## TlBa4In3O10 [Pma2], (010) surface
r²SCAN results
E_surf: 0.96 J/m²

## Ge3Se4(20-1) surface [C2/m]
r²SCAN results
E_surf: 0.12 J/m²

## Zr7Sn15TaTcO48(101) surface [P1]
r²SCAN results
E_surf: 1.15 J/m²

## ordered ZnSn0.4Si0.6N2(100) surface [I-4]
r2SCAN+rVV10 results
E_surf: 2.65 J/m²

## Cu3HfTa6O19 [P63/m], (10-10) surface
r²SCAN results
E_surf: 1.13 J/m²

## LiLa2NbO6 [P21/c], (11-2) surface
r²SCAN results
E_surf: 1.02 J/m²

## SrAl2ThO6(10-14) surface [R32]
r²SCAN results
E_surf: 1.45 J/m²

## MoCd7As15Se(100) surface [P1]
r2SCAN+rVV10 results
E_surf: 0.50 J/m²